DFT results

Within r2SCAN, Mn2Rh2Co2AlGa (P-4m2) (superlattice with 2/2 periodicity) is found to have an atomic volume of 13 Å^3/atom.
Within HSEsol, CaCoAuSiGe (Imm2) (1 + 1 superlattice) is found to have a net magnetic moment μ of 0.4 μB/atom.